Simulation summary

With rev-vdW-DF2, we obtain for CH3N(CH3)CHCHN(CH3)CH3/Co(0001) a nearest-neighbour N_ads–Co_surf distance of 2.10 Å, a nearest-neighbour C_ads–Co_surf distance of 2.02 Å, a nearest-neighbour H_ads–Co_surf distance of 1.83 Å, a maximum C–N bond distance in the adsorbate of 1.48 Å and a C-C bond length of the adsorbed species of 1.44 Å.